Ni5GaSe2 (I4/mmm), sheet, 1 layer | rVV10 | calculated band gap 0.00 eV
Sc2InSe (P63/mmc), (11-20) surface, 9.1 Å film | BEEF-vdW | calculated band gap 0.00 eV
ZnAg₂Sc (Cmcm), (001) facet, 9.2 Å film | r²SCAN | calculated band gap 0.00 eV
Sr₆GeN₂ (C2/m), (010) facet, 10.5 Å film | HSE12s | calculated band gap 0.00 eV
AlNi₇ (I4/mmm), (100) facet, 5.2 Å film | PBEsol+DMFT | calculated band gap 0.00 eV
AuNiY (P2₁/c), (001) facet, 13.7 Å film | HSE12s | calculated band gap 0.00 eV
Al₃InTe₂S₂ (Cm) | LC-ωPBE+SOC | calculated band gap 4.27 eV
SnPtS2Se2 (C2/m), sheet, 2 layers | mTASK | calculated band gap 1.36 eV
MgMnAu2 (P4/mmm), (110) surface, 11.3 Å film | HSE | calculated band gap 0.00 eV
Bi₂Se₂S (C2/m) | Hartree-Fock | calculated band gap 5.64 eV
PdRbCsH₄ (P-4n2) | HSE | calculated band gap 4.26 eV
CrTa₃Ti₄N₆ (C2/m) | r²SCAN | calculated band gap 0.00 eV
SnCa₄P (P4/mmm), (101) facet, 4.1 Å film | HSE | calculated band gap 0.00 eV
WTl₂Br₆ (I4/m), (101) facet, 5.9 Å film | r²SCAN | calculated band gap 0.00 eV
Hf₄GeC₂P (P-6m2), (11-20) facet, 5.0 Å film | GGA-PBEsol | calculated band gap 0.00 eV
LaRh2Si2 (Fmmm) | PBEsol+SOC | calculated band gap 0.00 eV
Al₂InAsSb₂ (Imm2) | r²SCAN+rVV10 | calculated band gap 1.19 eV
Sb₄Se₄TeS (C2/m) | rev-vdW-DF2 | calculated band gap 0.00 eV
Sn₂HfSc₃C₂ (P3m1) | HISS | calculated band gap 0.00 eV
Zn₂ZrY (Fm-3m) | HSE | calculated band gap 0.00 eV
InZn₂Y₈ (C2/m) | GGA-PBEsol | calculated band gap 0.00 eV
Cu₃Pt (P6₃/mmc), (0001) facet, 6.3 Å film | HSE | calculated band gap 0.00 eV; vs measured: bulk Cu3Pt (disordered fcc (A1), Fm-3m): band gap = 0 eV (metallic, no gap)
La2AgAu (Pmn21) | HSE | calculated band gap 0.00 eV
TlCsTe (P3m1), (11-20) facet, 7.5 Å film | GGA-PBEsol | calculated band gap 0.85 eV